DFT results

Crystal	Case	Functional	Remark	Base-10 logarithm of the reaction probability per incident gas molecule at 300 °C, if not blocked by the layer
reaction Ru(hfac)2(CO)2* → Ru(hfac)(CO)2* + hfac* on Ru(0001) precovered with 5.0 H per nm²	1.59 nm² cell, hfac: hexafluoroacetylacetonate	harmonic transition-state theory on r2SCAN+rVV10//rev-vdW-DF2	the same calculation in rev-vdW-DF2 missed its lab check on clean surfaces' barriers; the search may have missed a lower arrangement of the layer; any barrier to entering the layer is left out; DFT didn't follow the whole path; may be too fast, as any rise to the separated fragments isn't counted	0.0
HCOOH* → HCOO* + H* on Mo(110) precovered with 1.7 (CH3)3CN/nm²	1.75 nm² cell	harmonic transition-state theory on rev-vdW-DF2	this method missed its lab check on clean surfaces' barriers; any barrier to entering the layer is left out; further bonds break past the saddle	0.0